DFT results

r2SCAN+rVV10 run on zinc blende Zn0.67Mg0.33O with Be on 16.7% of the cation sites, stress-free, one quasi-random Zn24Mg16Be8O48 cell finished: effective coordination number (ECN) of Zn = 4.0, mean bond length around Zn = 1.962 Å, effective coordination number (ECN) of Mg = 4.0, mean bond length around Mg = 1.955 Å, effective coordination number (ECN) of Be = 3.9, mean bond length around Be = 1.697 Å
RPBE run on Co (space group P6_3/mmc, #194), Re substituting for Co at the basal ⟨a⟩ edge dislocation, dislocation with 1/3⟨11-20⟩ Burgers vector on the (0001) slip plane, line parallel to ⟨1-100⟩, supercell length 8.7 Å per defect along the line finished: Re nearest-neighbour distance in bulk = 2.53 Å, Löwdin partial charge of Re in bulk material = -0.10 e, m_Hirshfeld(Re) in the bulk = 0.45 μ_B
PBEsol on r2SCAN+rVV10 geometries run on defective SrTiO3 in the perovskite structure with 1 Sr vacancy and 1 Ti-site W per 8 f.u., lowest arrangement found, stress-free, space group R3, pseudocubic axes a ≤ b ≤ c (remark: not checked against measurements) finished: ⟨Z*aa⟩ of W = 8.98 e, ⟨Z*bb⟩ of W = 8.98 e, site-averaged BEC of W along c = 8.98 e, ⟨Z*aa⟩ of O = -3.16 e, ⟨Z*bb⟩ of O = -3.16 e, site-averaged BEC of O along c = -3.16 e
r2SCAN+rVV10 run on single Pd adatom on suspended graphene with a tetravacancy made by removing one C atom and its three neighbours, each of its 6 edge atoms terminated by one H (remark: this method missed its lab check) finished: E_ads at the most favorable site, referenced to the isolated atom, positive for binding = 2.31 eV, energy at the top of the pass-through barrier, relative to the atom far from the sheet = -1.83 eV, energy relative to bulk Pd at its deepest site = 2.13 eV, formation energy of the pass-through transition state, referenced to bulk Pd = 2.61 eV, energy relative to an adatom on the pristine sheet at its deepest site = -0.79 eV, energy at the through-sheet saddle point with respect to an adatom on the defect-free sheet = -0.31 eV
DFT (r2SCAN) run on beta-Si3N4 (space group P63/m), Bi on Si's site, charge +1 (remark: such values missed their lab check; the frozen core may make Si's shifts 10 to 20% too large) finished: initial-state Si 2p core-level binding-energy shift relative to the perfect crystal, averaged over 2 atoms 3.0 Å from the defect center = 0.50 eV, initial-state chemical shift of the silicon 2p binding energy for one atom 3.1 Å from the centre of the defect, referenced to the perfect lattice = 0.60 eV, Si 2p BE(defective) − BE(pristine), initial state only, 3-atom mean for the lower-valued of 2 kinds of site at 3.2 Å from the defect centre = 0.44 eV, mean Si 2p BE shift vs. defect-free bulk in the initial-state approximation (2 atoms 3.2 Å from the defect centre, higher-valued of 2 groups at this distance) = 0.56 eV, initial-state chemical shift of the silicon 2p binding energy for one atom 3.8 Å from the centre of the defect, referenced to the perfect lattice = 0.60 eV
PBE0-D3(BJ)//ωB97X-D3(BJ) run on the gas-phase dissociative electron attachment e⁻ + Ga(O)H → GaO + H⁻ (remark: not checked against measurements) finished: 0 K thermochemical limit for the reaction = 2.26 eV
LAK run on interstitial hydrogen in an amorphous HfO2 stack between TiN(001) electrodes, enriched by 5.2 O per nm², 2.4 Å from the outermost atomic plane of the electrode at interface 1, 8.6×10¹³ cm⁻² (remark: one site in one model) finished: number of electrons the electrode gains from the defect, from Bader analysis = 0.32, QTAIM atomic charge of H = 0.58 e
ωB97M(2)//PBE0-D3(BJ) run on gas-phase reaction SbMe2(NHtBu) → SbMe2 + NHtBu (remark: not checked against measurements) finished: bond dissociation enthalpy (BDE) at 298 K = 259.4 kJ mol⁻¹
transition-state theory on r2SCAN+rVV10 run on bare Mo(110), reaction W(CO)5* → W(CO)4* + CO* (further dissociation; following W(CO)6 → W(CO)5* + CO*; the grafted W is bonded to four Mo of the surface), 1.12 nm² cell (remark: not checked against measurements; the products lie above the transition state) finished: log₁₀ of the first-order rate constant for crossing the barrier from an intermediate, in s⁻¹, at 100 °C = 6.4, log₁₀ of the first-order rate constant for crossing the barrier from an intermediate, in s⁻¹, at 200 °C = 7.9, log₁₀ of the first-order rate constant for crossing the barrier from an intermediate, in s⁻¹, at 300 °C = 8.8, log₁₀ of the first-order rate constant for crossing the barrier from an intermediate, in s⁻¹, at 400 °C = 9.5
r2SCAN+rVV10 run on calcium-doped ZrO2 in the polar Pca2_1 phase, Ca on 3.12% of cation sites with compensating V_O on 1.56% of O sites, polar-phase (111) in-plane lattice, ε∥ = +2%, this phase in its lowest-energy epitaxial orientation, single quasirandom Zr31CaO63 supercell finished: average AIM (Bader) charge of Ca = 1.58 e, average AIM (Bader) charge of Zr = 2.69 e, average AIM (Bader) charge of O = -1.35 e
PBE0-D3(BJ)//ωB97X-D3(BJ) run on the gas-phase dissociative electron attachment e⁻ + ScH(vinyl)2 → ScH(vinyl) + C2H3⁻ (remark: not checked against measurements) finished: 0 K thermochemical limit for the reaction = 2.94 eV
r2SCAN+rVV10 run on Zn on free-standing graphene with a quadruple vacancy formed by removing one C and its three nearest neighbours, at its final position after adsorption finished: Zn Bader charge = 0.03 e, μ_Zn (Hirshfeld) = 0.01 μ_B, total magnetic moment = 0.99 μ_B, d_min(Zn–C) = 3.64 Å
HSE06 on r2SCAN+rVV10 geometries run on wz-AlN with Ge and compensating vacancies on 6.25% and 2.08% of the cation lattice sites, respectively, 0 GPa, one Al44Ge3N48 quasirandom supercell, spatially uniform +P to −P switching through P6_3/mmc (remark: not checked against measurements) finished: ferroelectric switching energy barrier = 224.5 meV per formula unit
transition-state theory with Eckart tunneling on CCSD(T)//ωB97X-D3(BJ) run on abstraction IrCl(CO)3(g) + H(g) → Ir(CO)3(g) + HCl(g) (remark: not checked against measurements; overstated, as the saddle lies below the reactants; strong spin-orbit coupling is left out; its basis overbinds saddles with such heavy atoms, so the barrier is probably too low) finished: log10(k∞/cm³ molecule⁻¹ s⁻¹) at 100 °C = -8.7, log10(k∞/cm³ molecule⁻¹ s⁻¹) at 200 °C = -8.8, log10(k∞/cm³ molecule⁻¹ s⁻¹) at 300 °C = -9.0, log10(k∞/cm³ molecule⁻¹ s⁻¹) at 400 °C = -9.2
DD-PBE0 on HSE06 geometries run on wurtzite GaN (space group P6_3mc, #186), Ga-site As, charge +1, spin 1/2, about C3v symmetry, nucleus: Ga with 4 N at 1.93 to 1.94 Å, 1.93 Å from the atom with the most spin, mean of 3 alike (remark: this charge is never the stable one; the isotropic part lacks core polarization) finished: ⁶⁹Ga isotropic hyperfine coupling = -31.9 MHz, dipolar hyperfine coupling T(⁶⁹Ga) (A∥ = A_iso + 2T) = 1.69 MHz
transition-state theory on r2SCAN+rVV10 run on amorphous hydrogenated silicon carbonitride (a-SiCN:H) containing 39 at.% hydrogen (Si36N22C28H54 model), reaction Si-H + H2 → Si-H + H2 of one molecule with one Si-H bond, one site selected for low TS energy, d(Si–H) = 1.48 Å, attacked Si with 1 H and 3 C neighbors, leaving H with 1 Si (remark: not checked against measurements; the glass is a bond-switching model; other bonds change too; the highest of 2 saddles; rough, as the saddle's unstable mode wasn't resolved; no tunnelling or back reaction) finished: pre-exponential factor including the ZPE term at 900 °C (log10 of the value in s⁻¹) = 11.0